First-principles data

Calculations on Sn₄SSeTe₂ in P2/m ((001) biaxial strain, ε = +3%) with r²SCAN yield a volume of 29.5 Å³/atom.

With LDA, we obtain for a 2D sheet of FeCoO₄ (biaxially strained in plane by +4%) (remark: doubtful) a spin polarization near the Fermi level of -11.96 % and an E_strained − E_unstrained of 30.68 meV per atom.

With GGA-PBEsol, we obtain for Sr2RuGeO6 in I4/m (on the lattice of Sr2RuSnO6) a calculated energy band gap of 0.00 eV.

Calculations on Ti₄CN₃ in Cmmm (ε_[001] = +2.4%, uniaxial) with LDA yield an electronic density of states near the Fermi level (within about 0.2 eV) of 0.384 states/eV per atom.

With GGA-PBE, we obtain for Ti3Al5 in Pmmm (-1.5% biaxial strain in the (001) plane) a calculated energy band gap of 0.00 eV.

Calculations on GaBAsSb in P3m1 with SevenNet-l3i5 (machine-learned potential) (remark: doubtful: the cell is unstable against strain in DFT) yield a Voigt–Reuss–Hill shear modulus of 17.70 GPa, an E_VRH of 48.34 GPa, a second-order elastic constant C11 of 105.6 GPa, a second-order elastic constant C12 of 60.59 GPa, a second-order elastic constant C13 of 41.36 GPa and a second-order elastic constant C33 of 67.53 GPa.

Calculations on Sn₂SSe in R-3m with PET-OMat-S (machine-learned potential) yield a lowest optical phonon frequency at Γ (imaginary shown as negative) of -42.00 cm⁻¹.

Calculations on K₂PbSnO₃ in C2 with GGA-PBEsol yield a hole effective mass (harmonic mean over directions) of 0.232 m0.